Calculated properties

r2SCAN gives the (001) surface plane of monoclinic ZrSnO₄ (C2/c) (5.7 Å film) an ionisation energy of 5.83 eV.

PBEsol gives a 2D form of SnPt₂O₆ an ionisation energy of 6.93 eV.

HSE06 gives the (010) surface plane of orthorhombic ZnGeN₂ (Pna2₁) (12.8 Å film) an ionisation energy of 6.84 eV.

r2SCAN predicts that the (112̄0) surface plane of trigonal SrCa₂Te₃ (P3̄m1) (13.6 Å film) has an ionisation energy of 4.47 eV.

r2SCAN gives the (101) surface plane of scheelite LaNbO₄ (9.7 Å film) an ionisation energy of 5.52 eV.

PBEsol predicts that the (100) surface plane of orthorhombic In₃PAs₂ (Imm2) (4.3 Å film) has an ionisation energy of 5.20 eV.

HSE06 gives the (010) surface plane of orthorhombic AlNbO₄ (P2₁2₁2) (4.9 Å film) an ionisation energy of 7.61 eV.

r2SCAN gives the (100) surface plane of tetragonal CaAl₂Se₄ (I422) (14.9 Å film) an ionisation energy of 6.45 eV.